## RuVO4 (space group Cmmm, #65), +1% (001) biaxial strain
TPSS results
density of states within about 0.2 eV of the Fermi energy: 0.524 states/eV per atom

## Cs2AgSbBr6 double perovskite (space group Fm-3m, #225)
vdW-DF results
V/N: 37.7 Å^3/atom

## PtIr2NiSi4 (space group Pm, #6)
PET-OMat-S (machine-learned potential) results
E_form: -0.65 eV per atom

## wurtzite AlN (space group P63mc), +1% biaxial strain in the (0001) plane
GGA-PBEsol results
strain component in the direction normal to (0001): -0.622 %